Computed values

Compound & Symmetry & Functional & Result \\
\hline
tetragonal SrPbBr₂F₂ & P4mm & DFT (r2SCAN) & electron density-of-states effective mass 0.44 m_0; N_c at 300 K 7.3e+18 cm⁻³; CB1–CB2 separation 2.46 eV; hole mass 2.5 m_0; hole density-of-states effective mass 6.6 m_0; effective density of states in the valence band at 300 K 4.3e+20 cm⁻³ \\
orthorhombic Ga₂SeS₂ & Imm2 & DFT (r2SCAN) & electron density-of-states effective mass 0.24 m_0; N_c at 300 K 3e+18 cm⁻³; CB1–CB2 separation 0.95 eV; hole mass 0.82 m_0; hole density-of-states effective mass 1.5 m_0; effective density of states in the valence band at 300 K 4.6e+19 cm⁻³ \\
BaCu2CrS4 & I222 & DFT (r2SCAN) & electron density-of-states effective mass 16 m_0; N_c at 300 K 1.6e+21 cm⁻³; spacing of the two lowest conduction bands in the spin channel of the CBM 0.01 eV; hole mass 0.90 m_0; hole density-of-states effective mass 0.93 m_0; effective density of states in the valence band at 300 K 2.3e+19 cm⁻³ \\
Cd3O2F2 & P21/c & DFT (r2SCAN) & electron density-of-states effective mass 0.28 m_0; N_c at 300 K 3.7e+18 cm⁻³; CB1–CB2 separation 4.30 eV; hole mass 3.8 m_0; hole density-of-states effective mass 9.1 m_0; effective density of states in the valence band at 300 K 6.9e+20 cm⁻³ \\
triclinic W₄MoO₁₂ & P1 & r2SCAN+U & electron density-of-states effective mass 1.1 m_0; N_c at 300 K 3e+19 cm⁻³; spacing of the two lowest conduction bands in the spin channel of the CBM 0.22 eV; hole mass 2.8 m_0; hole density-of-states effective mass 5.5 m_0; effective density of states in the valence band at 300 K 3.2e+20 cm⁻³ \\
orthorhombic PbZrF₆ & Cmme & DFT (r2SCAN) & electron density-of-states effective mass 9.1 m_0; N_c at 300 K 6.8e+20 cm⁻³; CB1–CB2 separation 0.36 eV; hole mass 1.0 m_0; hole density-of-states effective mass 1.5 m_0; effective density of states in the valence band at 300 K 4.7e+19 cm⁻³ \\
triclinic Yb₂Cu₃(TeO₃)₄Cl₄ & P1̄ & r2SCAN+rVV10 & electron density-of-states effective mass 18 m_0; N_c at 300 K 2e+21 cm⁻³; spacing of the two lowest conduction bands in the spin channel of the CBM 0.00 eV; hole mass 14 m_0; intralayer hole effective mass 9.8 m_0; hole density-of-states effective mass 6.4 m_0 \\
Sr2LaNbN4 & Pmn21 & DFT (r2SCAN) & electron density-of-states effective mass 1.0 m_0; N_c at 300 K 2.5e+19 cm⁻³; CB1–CB2 separation 0.25 eV; hole mass 2.4 m_0; hole density-of-states effective mass 3.5 m_0; effective density of states in the valence band at 300 K 1.6e+20 cm⁻³ \\
monoclinic C₁₂H₁₃NO₂ & P2₁ & r2SCAN+rVV10 & electron density-of-states effective mass 3.4 m_0; N_c at 300 K 1.6e+20 cm⁻³; CB1–CB2 separation 0.13 eV; hole mass 7.7 m_0; hole density-of-states effective mass 5.4 m_0; effective density of states in the valence band at 300 K 3.2e+20 cm⁻³ \\
rhombohedral NpTeO₆ & R3̄ & DFT (r2SCAN) & electron density-of-states effective mass 1.7 m_0; N_c at 300 K 5.5e+19 cm⁻³; spacing of the two lowest conduction bands in the spin channel of the CBM 0.55 eV; hole density-of-states effective mass 33 m_0; effective density of states in the valence band at 300 K 4.7e+21 cm⁻³; E(VB) − E(VB−1) in the spin channel of the valence-band maximum 0.16 eV \\
monoclinic C₈H₁₂Cu₂O₈P₂ & P2₁/c & r2SCAN+rVV10 & electron density-of-states effective mass 7.7 m_0; N_c at 300 K 5.4e+20 cm⁻³; spacing of the two lowest conduction bands in the spin channel of the CBM 0.02 eV; energy of the opposite-spin conduction band minimum above the CBM 0.10 eV; hole mass 4.5 m_0; hole density-of-states effective mass 2.7 m_0 \\
trigonal RbGaPaBr₆ & P3̄1c & r2SCAN+rVV10 & electron density-of-states effective mass 23 m_0; N_c at 300 K 2.8e+21 cm⁻³; spacing of the two lowest conduction bands in the spin channel of the CBM 0.00 eV; energy of the opposite-spin conduction band minimum above the CBM 0.40 eV; hole density-of-states effective mass 22 m_0; effective density of states in the valence band at 300 K 2.6e+21 cm⁻³ \\
monoclinic K₂PaU₂Se₆ & C2/m & r2SCAN+rVV10 & electron density-of-states effective mass 0.91 m_0; N_c at 300 K 2.2e+19 cm⁻³; spacing of the two lowest conduction bands in the spin channel of the CBM 0.11 eV; energy of the opposite-spin conduction band minimum above the CBM 0.47 eV; hole mass 5.4 m_0; hole density-of-states effective mass 11 m_0 \\
monoclinic C₁₀H₁₄Cl₃NO₅ & P2₁ & r2SCAN+rVV10 & electron density-of-states effective mass 6.1 m_0; N_c at 300 K 3.8e+20 cm⁻³; CB1–CB2 separation 0.00 eV; hole mass 13 m_0; hole density-of-states effective mass 13 m_0; effective density of states in the valence band at 300 K 1.2e+21 cm⁻³ \\
Li2AgF4 & C2/c & DFT (r2SCAN) & electron density-of-states effective mass 32 m_0; N_c at 300 K 4.5e+21 cm⁻³; spacing of the two lowest conduction bands in the spin channel of the CBM 0.00 eV; hole density-of-states effective mass 24 m_0; effective density of states in the valence band at 300 K 2.9e+21 cm⁻³; E(VB) − E(VB−1) in the spin channel of the valence-band maximum 0.00 eV \\
triclinic HfTi₃O₈ & P1̄ & DFT (r2SCAN) & electron density-of-states effective mass 9.5 m_0; N_c at 300 K 7.3e+20 cm⁻³; CB1–CB2 separation 0.00 eV; hole mass 1.9 m_0; hole density-of-states effective mass 3.2 m_0; effective density of states in the valence band at 300 K 1.5e+20 cm⁻³ \\